Simulation summary

GGA-PBEsol run on hexagonal U₃O₈, P6̄2m symmetry prior to optimization finished: formation energy per atom = -3.15 eV atom⁻¹; vs measured: U3O8 (orthorhombic, Amm2): formation enthalpy -3574.8 kJ/mol (298 K)
PET-OMat-S (machine-learned potential) run on rhombohedral IrRu₃Ge₄ [R3] (remark: without LO-TO splitting) finished: highest optical phonon frequency at Γ = 286 cm⁻¹
r²SCAN run on tetragonal MgTlAlTe₄ [I4̄], fixed MgInAlTe₄ cell finished: average nearest-neighbour interatomic distance = 2.693 angstrom, average distance from the Tl site to its 4 nearest neighbors = 2.887 angstrom
AM05 run on tetragonal Ca₂IrZnC [P4/mmm], at 20 gigapascals finished: mean density of states in a window of roughly ±0.2 eV centred on EF = 0.439 states/eV per atom
r²SCAN run on tetragonal ScRu₂As₂ [I4/mmm] finished: volumetric mass density = 7.890 g/cc, average nearest-neighbour interatomic distance = 2.553 angstrom, unit cell dimension a = 4.129 angstrom, c-axis length = 9.802 angstrom, average distance from the As site to its 5 nearest neighbors = 2.411 angstrom
GGA-PBEsol run on SnAl2GeP4 [Amm2], Amm2 order with 100% unlike pairs finished: mean density of states in a window of roughly ±0.4 eV centred on EF = 0.216 states/eV per atom, ΔE vs. Fmm2 order = 4.950 meV/atom
revTPSS run on tetragonal Al₂Zr₂TeSe [P4mm], under biaxial strain of +1% in the (110) plane finished: V/N = 21.6 Å3/atom
AM05 run on orthorhombic Ag₄Sn₂BiSb [F222] finished: mean density of states in a window of roughly ±0.2 eV centred on EF = 0.459 states/eV per atom
PBEsol+DMFT run on RuCo2Ni [Cm], at 16 GPa finished: largest paramagnetic-state d-shell local moment at long times = 0.470 μB, maximum short-time (τ = 0) d-shell moment = 1.543 μB, m*/m_band = 1.697
r²SCAN run on trigonal In₃Ga₄BAs₈ [P3m1] finished: V/N = 23.8 Å3/atom
GLLB-SC run on InSiTe3, sheet, +1.5% biaxial strain in its plane finished: conduction-band effective mass = 0.36 m_e
GGA-PBEsol run on orthorhombic Co₃Cu₃Sn₂ [Pmmm], under uniaxial strain of +2% in the [010] direction, other dimensions fixed finished: average nearest-neighbour interatomic distance = 2.604 angstrom, min. Sn–1NN distance = 2.612 angstrom, longest Sn–neighbour distance in the first coordination sphere = 2.694 angstrom
AM05 run on tetragonal Li₂PbGeSe₄ [I4̄2m] finished: V/N = 23.5 Å3/atom
PET-OMat-S (machine-learned potential) run on rhombohedral Al₆Si₅ [R3̄c], under uniaxial strain of +2% in the [0001] direction, other dimensions fixed finished: strain energy = 3.793 meV/atom, uniaxial stress (+ tensile, − compressive) = 3.074 GPa
GGA-PBEsol run on HfZr3Ni2Ge2Si2 [Cm], at 2.5 GPa finished: calculated Eg = 0.00 eV
MACE-MPA-0 (machine-learned potential) run on NaBi2TaO6 [R3], R3 order with 50% unlike pairs finished: modulus of rigidity (Hill average) = 33.71 GPa, Hill-averaged Young's modulus = 88.61 GPa, C11 = 156.9 GPa, C12 = 82.41 GPa, C13 = 49.66 GPa, C33 = 87.28 GPa
GGA-PBEsol run on orthorhombic Mg₃TaO₄ [Cmmm] finished: V/N = 9.8 Å3/atom
r²SCAN run on ZrTaAl [P63/mmc] finished: V/N = 18.6 Å3/atom
GGA-PBEsol run on monoclinic La₄IrO₇ [C2/m], at 4 gigapascals finished: mean density of states in a window of roughly ±0.4 eV centred on EF = 0.226 states/eV per atom
r²SCAN run on monoclinic Sc₂CuAgO₄ [C2/m], at 3 gigapascals finished: longest Cu–neighbour distance in the first coordination sphere = 1.853 angstrom, (V − V0)/V0 = -2.105 %
GGA-PBEsol run on Ir5NiGe4 [Pm] finished: mean density of states in a window of roughly ±0.2 eV centred on EF = 0.749 states/eV per atom
SevenNet-0+D3(BJ) (machine-learned potential) run on triclinic C₁₂H₁₀Cl₂HgN₂O₄ [P1̄] (remark: doubtful: it relaxed to a cell whose proportions differ from the given one's by over 8%) finished: formation energy per atom = -0.42 eV atom⁻¹
r²SCAN+D3(BJ) run on PdN2F14 [I4/m], +4.5% biaxial strain in the (001) plane, other dimensions held finished: strain energy = 2.974 meV/atom, ⟨σ∥⟩ (tension positive) = 1.757 GPa
optB88-vdW run on orthorhombic CrFeH [Pmma] finished: V/N = 7.9 Å3/atom
RS-DDH run on trigonal FeC₆Ge₂N₆ [P3̄] (remark: doubtful: the cell's symmetry or starting geometry may have kept it from a lower structure) finished: calculated Eg = 5.89 eV
HSE06 run on monoclinic InAlPSb [P2₁/m], under biaxial strain of -2% in the (001) plane finished: V/N = 22.1 Å3/atom
rVV10 run on triclinic C₁₀H₈FNO₂S [P1̄] (remark: doubtful) finished: conduction-band effective mass = 4.08 m_e
rVV10 run on cubic C₁₂O₁₂Ru₄S₄ [I4̄3m] (remark: without LO-TO splitting) finished: highest optical phonon frequency at Γ = 2065 cm⁻¹
HSE06 run on rhombohedral Hf₂V₂C₃N [R3̄m] finished: calculated Eg = 0.00 eV
r²SCAN run on rhombohedral PtPd₃Ga₄ [R3] finished: unit cell dimension a = 6.960 angstrom, c-axis length = 8.466 angstrom, volumetric mass density = 11.13 g/cc, average nearest-neighbour interatomic distance = 2.549 angstrom
MGGAC run on orthorhombic Ca₈BiAsTe₄Br₂ [C222] finished: calculated Eg = 1.39 eV
HSE12s run on monoclinic Ba₃Sr₃Pb₂SbGe₃ [C2], under biaxial strain of -1% in the (010) plane finished: mean density of states in a window of roughly ±0.4 eV centred on EF = 0.446 states/eV per atom